Simulation summary

Within r²SCAN, Y6ScS8 [Fm-3m, #225] is found to have an avg. Bader vol. (Y) of 15.0 Å^3, an avg. Bader vol. (Sc) of 10.8 Å^3 and an avg. Bader vol. (S) of 28.7 Å^3.

Within r²SCAN, Fe2IrB [Cmcm, #63] is found to have an avg. Bader vol. (Fe) of 9.5 Å^3, an avg. Bader vol. (Ir) of 16.6 Å^3 and an avg. Bader vol. (B) of 7.5 Å^3.

Within r²SCAN, ordered Hf0.5Zr0.5P [P6_3mc, #186] is found to have an avg. Bader vol. (Hf) of 13.2 Å^3, an avg. Bader vol. (Zr) of 13.6 Å^3 and an avg. Bader vol. (P) of 23.2 Å^3.

Within r2SCAN+U, Na2PuCl5 [Cmcm, #63] is found to have an avg. Bader vol. (Na) of 9.8 Å^3, an avg. Bader vol. (Pu) of 21.2 Å^3 and an avg. Bader vol. (Cl) of 36.3 Å^3.